| Formula | Symmetry | Method | Result |
|---|---|---|---|
| Cu2ZnMn(AsO4)2 | #12 | DFT (r2SCAN) | theoretical min. direct gap 0.43 eV |
| CrP2O7 | P21 | r2SCAN+U | volumetric mass density 3.19 g/cm³; energy relative to competing phases 44 meV per atom |